Crystal & Space group & Method & Lowest zone-centre optic mode frequency (negative when imaginary) [1/cm] \\
\hline
Ta5Ti3 & #229 & PET-OMat-S (machine-learned potential) & -53.01 \\
ZnHfN2 & I41/amd & PET-MAD-S 1.6 (machine-learned potential) & -105.8 \\